## MgHf2Zn3 [P4/mmm, tetragonal], (101) face, top layer Mg (out of MgZn), then HfZn
DFT (r2SCAN) results
work function: 3.70 eV

## W3CoB3 [Cmcm, orthorhombic], (001) face, top layer a half layer of Co, then WB
DFT (r2SCAN) results
average surface stress (fxx + fyy)/2 (positive in tension): 4.2 N/m

## FeSi-type AuBe, (100) face, top layer AuBe, then AuBe
DFT (r2SCAN) results
average surface stress (fxx + fyy)/2 (positive in tension): 1.2 N/m

## Ba2NdBiO6 [C2/m], (100) surface, ending in O over 2 Ba, from the bulk band edges
DFT (r2SCAN) results
remark: 4f levels left out
IP: 4.47 eV

## LaPd5 [P6/mmm, hexagonal], (10-10) face, top layer a half layer of LaPd, then Pd
DFT (r2SCAN) results
work function: 3.36 eV

## PrRhIn5 [P4/mmm, tetragonal], Mn at infinite dilution
DFT (r2SCAN) results
remark: it replaces Rh; 4f moments left out
solution energy at the solubility limit: 0.19 eV
solute-induced volume change: 5.8 Å³ per solute atom
impurity moment μ_imp: 3.5 μ_B

## SiC, Al migration by the interstitial mechanism, 3C, charge +3
hybrid DFT (HSE06) results
remark: this method missed its lab check
migration energy for three-dimensional diffusion: 3.09 eV

## Bi3In5S12 [C2/m], S on Bi's site, site 4i at 0.32 0 0.77, in the growth that favours it most
r2SCAN with HSE06 band edges results
remark: further charges may be stable
E_form (EF at midgap): 1.00 eV